DFT results

When AgGaO2 (R-3m) is measured, the band gap is 2.38 eV (α, delafossite). We ran HSE06 on α-AgGaO2 [R-3m] and found that its computed VBM–CBM gap is 2.0 eV.